| compound | symmetry | functional | remark | highest optical phonon frequency at Γ [cm⁻¹] |
|---|---|---|---|---|
| Ga2In3P4Sb | R3m | PET-OMAD-S (machine-learned potential) | without LO-TO splitting | 348 |